Computed values

rhombohedral Na2PbCdCl6 [No. 146], neutral Na monovacancy (V(Na)) (site 1 of 2), 30-site supercell, all Δμ = 0 relative to the elemental phases by GGA-PBEsol (remark: doubtful) → defect formation energy 4.3 eV
orthorhombic AgHS [No. 40], (110) face, 6.5 Å slab by PET-MAD-S 1.6 (machine-learned potential) → surface energy γ 0.2 J/m^2
cubic ScAu2Zn [No. 225], (110) face, 6.9 Å slab by optPBE-vdW (remark: doubtful: it includes the strain energy of another functional's geometry) → surface energy γ 1.1 J/m^2
orthorhombic Cd8S7Se [No. 25], neutral interstitial Cd (Cd(i)), 32-site supercell, all Δμ = 0 relative to the elemental phases by MACE-MPA-0 (machine-learned potential) → defect formation energy 2.0 eV
cubic FePd7 [No. 225] by r2SCAN+rVV10 → DOS near EF (about ±0.4 eV) 0.985 states/eV per atom, spin polarisation of the electronic states near the Fermi level -49.43 %, largest atomic spin magnetic moment 3.636 μ_B
rhombohedral Zr4Co7Ge3Si3 [No. 160], neutral Co monovacancy (V(Co)) (6-fold site), 34-atom supercell by DFT-LDA (remark: doubtful: the average over energy may be far from the value at the Fermi level itself, and can even change the other way) → DOS near EF (about ±0.4 eV) 0.544 states/eV per atom
CdI2-type ZrTe2, Ru at the Zr position (Ru(Zr)), 1 in every 9 substituted by DFT-LDA → DOS near EF (about ±0.4 eV) 0.393 states/eV per atom
monoclinic V3Mo8 [No. 12], (100) face, 4.7 Å slab by BEEF-vdW → E_vac − EF 4.4 eV